MgTiRhPd (F-43m) by r²SCAN => occupation n_3d per Ti atom 2.8, Ti 3d-band center vs. E_F (occupied states) -2.53 eV, occupation n_4d per Rh atom 8.6, Rh 4d-band center vs. E_F (occupied states) -2.93 eV, occupation n_4d per Pd atom 9.4, Pd 4d-band center vs. E_F (occupied states) -4.02 eV
TlLuGeTe3 (P21/m) by r2SCAN+rVV10 => occupation n_6s per Tl atom 1.9, DOS-weighted average of E − E_VBM over occupied Tl 6s states -5.00 eV, occupation n_6p per Tl atom 1.0, occupation n_5d per Lu atom 2.0, occupation n_4f per Lu atom 14, DOS-weighted average of E − E_VBM over occupied Lu 4f states -5.11 eV
Sc2Ru3Sn (P-3m1) by r²SCAN => occupation n_5p per Sn atom 2.7, Sn 5p-band center vs. E_F (occupied states) -3.52 eV
La3RhGa2 (Pnma) by r²SCAN => occupation n_5d per La atom 2.1, La 5d-band center vs. E_F (occupied states) -1.66 eV, occupation n_4f per La atom 0.1, La 4f-band center vs. E_F (occupied states) -1.36 eV, occupation n_4d per Rh atom 8.3, Rh 4d-band center vs. E_F (occupied states) -2.57 eV
Hf2NiAs2 (P63/mmc) by r²SCAN => occupation n_4p per As atom 3.8, As 4p-band center vs. E_F (occupied states) -4.96 eV
CsLaMo2O8 (P-3m1) by r²SCAN => occupation n_4d per Mo atom 3.4, DOS-weighted average of E − E_VBM over occupied Mo 4d states -3.02 eV, occupation n_2p per O atom 4.7, DOS-weighted average of E − E_VBM over occupied O 2p states -1.35 eV
CuAu14Si (Amm2) by r²SCAN => occupation n_3d per Cu atom 9.8, Cu 3d-band center vs. E_F (occupied states) -2.30 eV, occupation n_5d per Au atom 9.7, Au 5d-band center vs. E_F (occupied states) -4.48 eV, occupation n_3p per Si atom 3.0, Si 3p-band center vs. E_F (occupied states) -5.27 eV
C8H9FN6O (P-1) by r2SCAN+rVV10 => occupation n_2p per N atom 3.8, DOS-weighted average of E − E_VBM over occupied N 2p states -4.84 eV, occupation n_2p per F atom 5.2, DOS-weighted average of E − E_VBM over occupied F 2p states -6.43 eV
La2AuSe (Cmcm) by r2SCAN+rVV10 => occupation n_5d per La atom 2.2, La 5d-band center vs. E_F (occupied states) -2.60 eV, occupation n_4f per La atom 0.2, La 4f-band center vs. E_F (occupied states) -2.42 eV, occupation n_5d per Au atom 9.5, Au 5d-band center vs. E_F (occupied states) -5.03 eV
PbAcO2I (P21/m) by r2SCAN+rVV10 => occupation n_5f per Ac atom 0.5, DOS-weighted average of E − E_VBM over occupied Ac 5f states -2.18 eV, occupation n_2p per O atom 4.7, DOS-weighted average of E − E_VBM over occupied O 2p states -1.95 eV, occupation n_5p per I atom 5.3, DOS-weighted average of E − E_VBM over occupied I 5p states -1.73 eV
BaPdZn2 (Cmcm) by r²SCAN => occupation n_5p per Ba atom 6.0, Ba 5p-band center vs. E_F (occupied states) -14.01 eV, occupation n_4d per Pd atom 9.6, Pd 4d-band center vs. E_F (occupied states) -3.21 eV, occupation n_3d per Zn atom 10, Zn 3d-band center vs. E_F (occupied states) -7.34 eV
LaYPtCu (Amm2) by r²SCAN => occupation n_5d per La atom 2.3, La 5d-band center vs. E_F (occupied states) -2.32 eV, occupation n_4f per La atom 0.2, La 4f-band center vs. E_F (occupied states) -2.10 eV, occupation n_4d per Y atom 1.9, Y 4d-band center vs. E_F (occupied states) -2.19 eV
LaZr3 (P4/mmm) by r²SCAN => occupation n_5d per La atom 2.6, La 5d-band center vs. E_F (occupied states) -1.26 eV, occupation n_4f per La atom 0.2, La 4f-band center vs. E_F (occupied states) -0.68 eV, occupation n_4d per Zr atom 3.0, Zr 4d-band center vs. E_F (occupied states) -1.32 eV
LiAg(NO3)2 (C2/c) by r²SCAN => occupation n_4d per Ag atom 9.9, DOS-weighted average of E − E_VBM over occupied Ag 4d states -1.34 eV, occupation n_2p per N atom 1.8, DOS-weighted average of E − E_VBM over occupied N 2p states -8.83 eV, occupation n_2p per O atom 4.5, DOS-weighted average of E − E_VBM over occupied O 2p states -4.31 eV
GeAt2 (R-3m) by r2SCAN+rVV10 => occupation n_4s per Ge atom 2.0, DOS-weighted average of E − E_VBM over occupied Ge 4s states -6.98 eV, occupation n_4p per Ge atom 2.0, DOS-weighted average of E − E_VBM over occupied Ge 4p states -3.24 eV, occupation n_6p per At atom 5.1, DOS-weighted average of E − E_VBM over occupied At 6p states -2.09 eV
Mg30ZnSnO32 (P4/mmm) by r²SCAN => occupation n_3d per Zn atom 9.9, DOS-weighted average of E − E_VBM over occupied Zn 3d states -7.04 eV, occupation n_5s per Sn atom 1.7, DOS-weighted average of E − E_VBM over occupied Sn 5s states -4.78 eV, occupation n_5p per Sn atom 1.1, DOS-weighted average of E − E_VBM over occupied Sn 5p states -6.69 eV